Calculated properties

Co3PtNi2 [P2/m, monoclinic] / HSE06 (remark: doubtful: the cell isn't fully relaxed) / density of states within about 0.2 eV of the Fermi level 0.302 states/eV per atom / spin polarisation near the Fermi level -28.90 % / largest spin moment on one atom 2.324 μB